Simulation summary

We ran the study of doping limits (r²SCAN, against HSE06's band edges) on AlIn2P3 [I-4m2, tetragonal] and found that its EC − EF at the n-type doping limit is -0.31 eV, its p-type dopability limit above the valence band edge is -0.21 eV and its minimum of the electron and hole doping limits is -0.31 eV.